When WS2 (2H polytype, P63/mmc) containing 7.7×10²⁰ F atoms per cm³ on 2.08% of its S lattice sites (bulk layered crystal, periodic array of neutral dopants, at the undoped r2SCAN+rVV10 lattice, site symmetry m) is calculated with r2SCAN+rVV10 (remark: not checked against measurements; another form is close in energy, and other methods may prefer it), the mean bond distance between the fluorine atom and its first neighbours is 2.343 Å, the shortest F nearest-neighbor distance is 2.162 Å, the d_max(F–NN) is 2.706 Å, the shift of F away from its nominal lattice site is 0.38 Å, the magnetic moment per dopant atom is 1 μ_B and the average first-nearest-neighbor (1NN) distance at the host site prior to substitution is 2.409 Å.